DFT results

When trigonal K3CaNp2O9 (space group P3m1, #156) is calculated with r2SCAN+U, the electrons per atom (filled shells, O 2p) is 4.7 and the band centre from the valence band top (filled shells, O 2p) is -1.89 eV.
We ran r2SCAN shifted to the HSE06 gap with spin–orbit coupling on LiTlPbCl4 (space group P21/m) and found that its onset of direct absorption at 1 per μm is 3.95 eV, its calculated onset above band gap is 0.04 eV, its onset of direct absorption at 10 per μm is 4.13 eV, its direct absorption at 589 nm is 0.00 per μm and its efficiency of an ideal solar cell 0.5 μm thick by direct absorption is 0.0 %.
When tetragonal TaVNi14 (space group P4/mmm, #123) is calculated with r2SCAN, the mean Bader charge (Ta) is 1.34 e, the mean Bader charge (V) is 1.18 e and the mean Bader charge (Ni) is -0.18 e.
When EuIr2 (space group Fd-3m) is calculated with r2SCAN, the plasma frequency is 3.65 eV, the rms Fermi velocity is 2.62 ×10⁵ m/s, the resistivity times mean free path is 12.2 ×10⁻¹⁶ Ω m² and the spin polarisation of current is -31 %.
We ran r2SCAN on orthorhombic MgZnGa (space group Amm2, #38) and found that its formation energy is -0.11 eV per atom.
When BaCu4Si2 (space group Cmmm) is calculated with r2SCAN, the unscreened plasma energy of free electrons is 5.36 eV, the least unscreened plasma energy over polarisations is 4.84 eV, the lowest plasmon is 12.21 eV, the plasmonic quality −ε1/ε2 at 633 nm is 0.14, the sunlight absorbed by an opaque piece is 41 % and the daylight through a 10 nm film is 34 %.
We ran r2SCAN on rhombohedral CeB2C (space group R-3m, #166) and found that its plasma frequency is 2.07 eV, its rms Fermi velocity is 1.79 ×10⁵ m/s, its resistivity times mean free path is 28.8 ×10⁻¹⁶ Ω m², its lowest plasma frequency is 1.46 eV, its highest plasma frequency is 2.31 eV and its resistivity times mean free path along best axis is 23.4 ×10⁻¹⁶ Ω m².
When monoclinic Pb2Sn3S8 (space group C2/m, #12) is calculated with r2SCAN+rVV10, the nearest neighbours (Sn–S) is 2.52 Å and the nearest neighbours (Pb–S) is 2.83 Å.
We ran r2SCAN+rVV10 on KReO2F4 (space group P-421m) and found that its electron mass (in the ab plane) is 20 m_e.
When tetragonal Sr2CuAg3Sn4 (space group P-4m2, #115) is calculated with r2SCAN, the permittivity at 633 nm (ε1) is -4.6 and the permittivity at 633 nm (ε2) is 7.1.
When monoclinic Ag2MgP2S6 (space group C2/c, #15) is calculated with r2SCAN+rVV10, the electron mass (along b) is 0.25 m_e, the electron mass (along a) is 0.26 m_e and the electron mass (normal to the ab plane) is 14 m_e.
We ran r2SCAN on monoclinic InGa (space group P2_1/m, #11) and found that its colour CIELAB (L*) is 93, its colour CIELAB (a*) is 1, its colour CIELAB (b*) is -1 and its colour CIELAB (C*) is 1.
We ran r2SCAN+rVV10 on orthorhombic Sr2ZnTe3 (space group Pnma, #62) and found that its electrons per atom (filled shells, Zn 3d) is 10, its band centre from the valence band top (filled shells, Zn 3d) is -6.87 eV, its electrons per atom (filled shells, Te 5s) is 1.9, its band centre from the valence band top (filled shells, Te 5s) is -10.40 eV, its electrons per atom (filled shells, Te 5p) is 5.3 and its band centre from the valence band top (filled shells, Te 5p) is -1.76 eV.
We ran r2SCAN+rVV10 on Th3P4-type La3Se4 and found that its bulk modulus is 72 GPa.
When YPtZn (space group Cmcm) is calculated with r2SCAN, the mean Bader charge (Y) is 1.73 e, the mean Bader charge (Pt) is -1.75 e and the mean Bader charge (Zn) is 0.03 e.
When orthorhombic Ni3Pt (space group Imm2, #44) is calculated with r2SCAN, the mean Bader basin volume (Ni) is 10.6 Å³ and the mean Bader basin volume (Pt) is 16.2 Å³.